Simulation summary

At the r²SCAN on HSE06 geometries level, an yttrium-for-germanium substitution in rutile GeO2 in P4_2/mnm, no. 136 (charge 0, spin 1/2, about Cs symmetry, nucleus: Ge with 6 O at 1.88 to 1.91 Å, 4.28 Å from the atom with the most spin, mean of 2 alike) shows an e²qQ/h of ⁷³Ge of 16.0 MHz and an integrated spin magnetization in the atom's Voronoi volume of -0.001 electrons. According to r²SCAN + transition-state theory, hydrogen interstitial defect in amorphous In-Ga-Mg oxide of metal composition In:Ga:Mg = 1:1:1 (sample #2, 154 atoms) (remark: a learned potential made the glass; not checked against measurements) has a H/D isotope effect on diffusivity (DH/DD) at 100 °C of 1.6, a H/D isotope effect on diffusivity (DH/DD) at 200 °C of 1.4, a H/D isotope effect on diffusivity (DH/DD) at 300 °C of 1.4 and a H/D isotope effect on diffusivity (DH/DD) at 400 °C of 1.4. At the r²SCAN+rVV10 level, AlN(0001) with every outermost Al singly capped (OH:H2O = 3:1), following OH → Br ligand exchange at 9.0 nm⁻² (1.00 nm² slab cell) (remark: a rebuilt layer, which a real surface needn't reach; the polar slab has an unscreened field; the starting surface has a lower form) shows a mean Bader charge before modification of surface Al bonded to 1 Br of the added atoms of 2.52 e, a ⟨q_Bader⟩ after modification, surface Al coordinated by 1 added Br of 2.48 e, an avg. Al-N back bond length, surface before modification, intact bonds, surface Al with 1 added Br of 1.894 Å and an average backbond length to N after the modification for surface Al bound to 1 of the added Br (intact backbonds only) of 1.890 Å. At the r2SCAN meta-GGA level, an isolated 1.88 nm thick (101) slab of Os2Al3 in I4/mmm, no. 139 (atomic layers: 31, termination: Al on both faces, as-cut spacing to next Al layer: 0.59 Å) (remark: magnetic here, unlike the bulk, perhaps spuriously; functionals differ widely on its moments) shows a density of states at the Fermi level of 0.303 states/(eV atom). According to r²SCAN+rVV10, the band of the scissor of GeH2 bonded to two Ge (mixed with the scissor of GeH2 bonded to Ge; one mode per cell) at the reacting site after the step Ge2H6(g) → Ge2H5* + H* (at the two atoms of one dimer (bare Ge and bare Ge)) on Si(001)-2×1 surface without adsorbates (2.4 nm² per periodic cell) (remark: the product may have lower forms) has a harm. freq. of 846 cm⁻¹ and a harmonic vibrational frequency upon H-to-D isotopic substitution of 603 cm⁻¹. According to r2SCAN meta-GGA, an O atom (bonded to 4 In; 3.81 Å from the defect) (the lower in shift of 2 such) at an O vacancy holding one H (charge -1; as H on metal; the missing O was bonded to 1 In and 2 Ga; nearest metals Ga at 1.6 Å, In at 1.7 Å, Ga at 2.1 Å, In at 3.5 Å and In at 3.6 Å) in a-In–Ga–Zn–O with cation ratio In:Ga:Zn = 4:1:1 (remark: not checked against measurements; a learned potential made the glass; it may ionize in a larger cell; metals trap two of the electrons, and in HSE06 such forms are almost never as stable as charge +1; without the cell's charged background, about 0.2 eV higher per unit of positive charge; with the core hole its sign may differ) has an initial-state ΔBE(O 1s) vs. the O mean in the defect-free film of 0.09 eV and an initial-state O 1s core-level shift (CLS) from the same atom's binding energy in the pristine structure of -0.04 eV. According to r²SCAN+rVV10//rev-vdW-DF2, the W(CH3)Br4* + H* → WBr4* + CH4* step on the (110) surface of W (remark: the same calculation in rev-vdW-DF2 missed its lab check; the barrier may be far too high, as the path may not begin at the reactant's lowest pose; the path's real top is probably higher; only an estimate, as no saddle converged) has an ETS − EIS, with the reactants adsorbed separately as the initial state of 0.79 eV. According to r²SCAN molecular dynamics, a recoiling C atom in SiC in P63mc (4H polytype, on one of the polytype's inequivalent sites, bonded to 4 Si, 192-atom cell at 0 K, kicked along [0.45 0.55 -1 0.12], 26° from pointing at a bonded neighbour, on a line that passes 0.8 Å from the C atom 3.0 Å ahead) has a maximum excursion d_max of the primary knock-on atom (PKA) following a recoil of 42.8 eV of 3.62 Å, a maximum excursion d_max of the primary knock-on atom (PKA) following a recoil of 46.9 eV of 3.33 Å and a maximum excursion d_max of the primary knock-on atom (PKA) following a recoil of 51.4 eV of 3.34 Å. At the r2SCAN meta-GGA level, an O atom (bonded to 1 In and 3 Zn; to 1 In and 2 Zn without the defect; 3.93 Å from the defect) at interstitial H (charge -1; as H on metal; nearest metals In at 1.8 Å, Ga at 2.0 Å, Zn at 2.0 Å, Ga at 2.8 Å and Ga at 3.1 Å) in amorphous In-Ga-Zn oxide (In:Ga:Zn = 3:2:1) (remark: such values missed their lab check; a learned potential made the glass; usually not the lowest form at this charge) shows a ¹⁷O quadrupolar coupling constant C_Q of 2.35 MHz and an asymmetry parameter η of the electric field gradient tensor of 0.59. At the GGA-PBEsol level, Mn diffusion along the (10-11)[1-210] symmetric tilt grain boundary in hcp Ru (remark: the same calculation in r2SCAN missed its lab check) shows a diffusion activation energy along [1-210], including any defect formation of 4.36 eV, a diffusion activation energy along [10-1-2], including any defect formation of 5.00 eV, a minimum activation energy over directions, referenced to bulk diffusion of -0.91 eV and an Ea,gb(min) − Ea,bulk + ΔE_seg of -1.23 eV. At the PBEsol (partly with r²SCAN force constants) + T-matrix level, a copper-for-boron substitution in c-BN (q = -2) (remark: not checked against measurements; the defect's scattering is probably a little low; a charged defect's resonance can depend on the cell's size; from a small supercell, whose images affect the defect strongly) shows a first (lowest) phonon-scattering resonance frequency, from phase shifts, whether sharp or broad of 6.4 THz. At the HSE06 ΔSCF level, an O atom (bonded to 4 Hf at 2.08 to 2.20 Å; 2.7 Å from the defect's centre; 5.2 Å into the monoclinic HfO2 from the interface) at an O vacancy (charge -2; 5.9 Å into the monoclinic HfO2 from the interface) in a stack of monoclinic HfO2(001) on amorphous SiO2 (remark: atoms' shifts narrowly missed their lab check; one small model of the interface) shows a change in the same atom's O 1s binding energy on introducing the defect of -0.65 eV. According to harmonic transition-state theory on optB88-vdW//rev-vdW-DF2, the reaction of adsorbed BH3 with adsorbed Cl to give adsorbed BH2 and adsorbed HCl on Rh(211) pre-covered with 5.6 Cl atoms per nm² (slab cell with a surface area of 1.07 nm²) (remark: the same calculation in rev-vdW-DF2 missed its lab check on clean surfaces' barriers; the layer rearranges into a higher form than its reference, and a lower one may exist) has a log10 of the forward reaction rate per site in s⁻¹ at unit coverages and 200 °C of 7.9, a log10 of the forward reaction rate per site in s⁻¹ at unit coverages and 300 °C of 8.9, a log10 of the forward reaction rate per site in s⁻¹ at unit coverages and 400 °C of 9.6 and a log10 of the reverse reaction rate per site in s⁻¹ at unit coverages and 300 °C of 9.2. At the B3LYP-D4/C-PCM level, Y-O bond breaking by aqueous HF/H3O⁺ etchant in the Y(OH)2(H2O)-OSi(OH)3 cluster model of Y silicate (with 3 extra waters treated explicitly, 1 mol L⁻¹ preassembled etchant, metal first coordinates the incoming group) (remark: this method missed its lab check; the metal has fewer neighbors than in many solids, so may react far more easily than its film; the metal may hold too few waters; ωB97M-V's barriers on metals are below measured ones; forms with a further bridge, which can be much lower, were left out) shows a Gibbs free energy at 25 °C of the upper point relative to the lower point (points taken from the ωB97M-V barrier) of 43.1 kJ mol⁻¹. At the r²SCAN on HSE06 geometries level, C on Al's site next to Ca on Al's site in alpha-Al2O3 in R-3c (charge -3, spin 1/2, about C1 symmetry, nucleus: Al with 3 O at 1.77 to 1.86 Å and 1 C at 2.04 Å, 2.04 Å from the atom with the most spin) (remark: the isotropic part lacks core polarization) shows an a_iso(²⁷Al) of 18.2 MHz and a ²⁷Al dipolar hyperfine coupling b (A∥ = a_iso + 2b) of 3.36 MHz. At the r²SCAN-D4/SMD//B3LYP-D4 with no outer waters level, the aqueous equilibrium [Ca(H2O)9]²⁺ + C2H4O7P2⁴⁻ ⇌ [Ca(C2H4O7P2)(H2O)5]²⁻ + 4 H2O (ligand, in any protonation state: 1-hydroxyethane-1,1-diphosphonate) (remark: the same calculation in ωB97M-V/SMD missed its lab check; the method's mean absolute error on like measurements is 10.1 log units) shows a lg K for complex formation at 25 °C of 25.4. According to harmonic transition-state theory on RPBE//rev-vdW-DF2, HI(ads) → H(ads) + I(ads) on NbSi2(10-12) (Si termination) with 9.8 Si nm⁻² preadsorbed (slab cell with a surface area of 1.53 nm²) (remark: an adsorbed state may be short-lived; no saddle, as the path falls straight to the products; the reactant is unbound in this method, so this means little) has a log10(kf/s⁻¹) at 200 °C of 13.0, a log10(kf/s⁻¹) at 300 °C of 13.1 and a log10(kf/s⁻¹) at 400 °C of 13.1. At the RPBE//r²SCAN+rVV10 level, the reaction O-W(NtBu)2(NMe2)* + OH → O-W(NtBu)2(OH)* + NMe2 (ligand's substitution by a radical; following O-H* + W(NtBu)2(NMe2)2 → O-W(NtBu)2(NMe2)* + HNMe2; the grafted W is bonded to one O of the surface) on α-cristobalite SiO2(101) with 4.9 single silanols per nm² (1.63 nm² cell) (remark: not checked against measurements; depends on whether the radical takes a hydrogen bond; the surface has already gained unpaired spins) shows an activation barrier relative to the adsorbed state of 0.06 eV and an overall energy barrier including desorption (largest rise from any state to a later one) of 0.15 eV. At the HSE06 (partly with r²SCAN force constants) + T-matrix level, an oxygen interstitial in β-Si3N4 (q = -2) (remark: not checked against measurements; the defect's scattering is probably a little low; a charged defect's resonance can depend on the cell's size; this method makes the pure crystal's conductivity far too high) shows a first (lowest) phonon-scattering resonance frequency, from phase shifts, whether sharp or broad of 6.3 THz. According to HSE06 hybrid DFT, interstitial C close to the interfaces between SiO2 and both polar basal faces of 4H-SiC (model 3) (5.0 Å into amorphous SiO2 from interface 2 (C face, (000-1), of 4H-SiC), bonded to 1 O + 1 Si at charge +2 and to 1 O + 2 Si at charge -2) (remark: one site in one model; one charge is only metastable; includes a wider rearrangement of the stack; this method missed its lab check) has a 0/-1 CTL referenced to the 4H-SiC VBM of 3.59 eV, a 0/-1 charge-transition level with respect to the 4H-SiC CBM, positive below it of -0.46 eV, a defect level (0/-1) above EV of a-SiO2 of 6.09 eV and a depth of the (0/-1) defect level below the conduction band edge of amorphous SiO2 of 1.38 eV. At the r²SCAN+rVV10//rev-vdW-DF2 level, the reaction CNH* → NH* + C* on Al/Cu-terminated θ-CuAl2(101) (remark: the same calculation in rev-vdW-DF2 missed its lab check) shows a forward activation barrier from the adsorbed reactant of 0.82 eV. According to LAK ΔSCF on r²SCAN geometries, an O atom (of a hydroxyl; neighbours Ga at 1.87 Å (which has 5 O), Ga at 1.98 Å (5 O); H at 0.964 Å; 0.96 Å from the defect) at interstitial H (charge +1; as a hydroxyl; nearest metals Ga at 2.5 Å, Ga at 2.5 Å, Ga at 2.8 Å, Ga at 2.8 Å and In at 3.0 Å) in amorphous In-Ga-Zn oxide (In:Ga:Zn = 1:4:1) (remark: a learned potential made the glass; without the cell's charged background, about 0.2 eV higher per unit of positive charge) has an O 1s binding energy relative to the average for oxygen in the defect-free film of 1.56 eV. At the r2SCAN meta-GGA level, an In atom (neighbours O at 2.04, 2.08, 2.08 and 2.18 Å; H at 2.43 Å; nearest metal In at 2.99 Å; 2.21 Å from the defect) at an O vacancy holding one H (charge 0; as H on metal; the missing O was bonded to 3 In; nearest metals In at 2.1 Å, In at 2.1 Å, In at 2.2 Å, In at 3.1 Å and Zn at 3.5 Å) in amorphous In-Zn oxide (In:Zn = 5:1) (remark: a learned potential made the glass; the structure isn't a minimum in HSE06; it may ionize in a larger cell; this form is never the stable one in HSE06) shows a spin-up minus spin-down s-electron count in the atomic PAW sphere of 0.023 electrons, an on-site p spin magnetisation within the PAW radius of 0.025 electrons and an on-site d spin population (PAW sphere) of 0.015 electrons. According to r²SCAN on r²SCAN+rVV10 geometries, a Cl atom (bonded to 3 Mo of the surface; one of 3 alike) of reacted SiMeCl3 (split into CH3Si (on Mo) and 3 × Cl (on Mo)) on clean Mo(110) (0.89 nm⁻² coverage) (remark: other products may be lower) has a Q_Bader of Cl (ground state) of -0.65 e, a Bader charge on core-ionised Cl, counting the hole's positive charge of -0.13 e, an extra electrons in the adsorbate's Bader volumes with the core hole relative to the ground state (overestimate of charge transfer) of 0.55 and a range (max − min) of Cl 2p3/2 shifts over like atoms in the initial-state approximation of 0.20 eV. At the r2SCAN meta-GGA level, vacancy-assisted rhenium migration in NbAl3 in I4/mmm, no. 139 (starting from Re_Al + V_Al, lowest-energy pair with Re moved to the Nb site) (remark: this method missed its lab check; an upper bound) shows an Ea for diffusion at constant cv of 0.78 eV. At the harmonic transition-state theory on RPBE//rev-vdW-DF2 level, the loss of one Cl atom from adsorbed IrCl(CO)3 to the Ir(111) surface, leaving Ir(CO)3* and Cl*, at a silicon precoverage of 7.8 atoms per nm² (slab cell with a surface area of 1.03 nm²) (remark: a bond is so stretched that an adsorbate may be little more than its pieces; it may split as it lands; the surface itself rearranges; may be too fast, as any rise to the separated fragments isn't counted) shows a log10(kf/s⁻¹) at 200 °C of 12.5, a log10(kf/s⁻¹) at 300 °C of 12.5 and a log10(kf/s⁻¹) at 400 °C of 12.5. According to PBEsol ΔSCF on r²SCAN geometries, a fluorine-for-oxygen substitution paired with a nitrogen-for-oxygen substitution in zircon (ZrSiO4) (charge 0, atom: Si with 2 O at 1.61 Å, 1 N at 1.62 Å and 1 F at 1.71 Å, 1.6 Å from the defect) (remark: such values missed their lab check; the frozen core may make Si's shifts 10 to 20% too large) has a ΔBE(Si 2p) vs. defect-free bulk of -0.05 eV. At the r²SCAN molecular dynamics level, the recoil ejection of TiCl from the surface of (100) surface of TiN, initially bare, where 1.4 N per nm² are each replaced by 3 Cl (9.946 eV outward normal kick, whole TiCl moiety with shared ligands, anchored by 4 Ti-N and 3 Cl-Ti bonds, Ti 2.53 Å below the highest atom, 0.71 nm² cell, 0 K, 1 trajectory) shows a TiCl3 exit angle relative to the normal as it clears the surface of 40 °, a lateral kinetic energy of TiCl3 as it clears the surface of 0.35 eV, a kinetic part of the TiCl3 rovibrational energy at escape of 2.27 eV, a total kinetic energy of the slab atoms at the moment the TiCl3 comes clear of 0.46 eV and a maximum atomic displacement in the slab as the TiCl3 clears the surface of 0.27 Å. According to harmonic transition-state theory on r²SCAN+rVV10//rev-vdW-DF2, the reaction Hf(MeCp)(NH)* → Hf(MeCp)N* + H* on Hf/N-terminated HfN(100) (remark: the same calculation in rev-vdW-DF2 missed its lab check on barriers; the barrier may be too low, as DFT didn't follow the whole path) has a log10(kf/s⁻¹) at 200 °C of 3.1, a log10(kf/s⁻¹) at 300 °C of 4.7, a log10(kf/s⁻¹) at 400 °C of 5.9 and a log10 of the reverse reaction rate per site in s⁻¹ at unit coverages and 300 °C of 6.7. At the r2SCAN meta-GGA level, a Zn atom (bonded to 4 O; 3.88 Å from the defect) at interstitial H (charge -1; as a hydroxyl; nearest metals Zn at 2.5 Å, Zn at 2.5 Å, In at 2.7 Å, Ga at 2.7 Å and Zn at 3.2 Å) in a-In–Ga–Zn–O with cation ratio In:Ga:Zn = 2:1:3 (remark: not checked against measurements; a learned potential made the glass; it may ionize in a larger cell; metals trap two of the electrons, and in HSE06 such forms are almost never as stable as charge +1; without the cell's charged background, about 0.2 eV higher per unit of positive charge; with the core hole its sign may differ) shows an initial-state ΔBE(Zn 1s) vs. the Zn mean in the defect-free film of 0.19 eV and an initial-state Zn 1s core-level shift (CLS) from the same atom's binding energy in the pristine structure of -0.04 eV. According to optB88-vdW//rev-vdW-DF2, the Co(CO)/CoAl(110) adsorption system (Al/Co-terminated, 6.6 CO/nm² preadsorbed) (slab cell with a surface area of 0.91 nm²) (remark: the same calculation in rev-vdW-DF2 missed its lab check on clean surfaces) has a formation energy referenced to solid Co and gas-phase CH4, H2O and H2 of 2.34 eV and a coverage-induced change in adsorption energy from the clean surface (positive if weaker) of 0.50 eV. According to r²SCAN with semicore states, an In atom (bonded to 6 O at 2.11 to 2.48 Å) in a-InZnO (In:Zn = 2:1) (melt-quench model no. 8, without defects) (remark: such values missed their lab check, which had only other elements; a learned potential made the glass) has a quadrupole coupling constant C_Q of ¹¹⁵In of 173 MHz.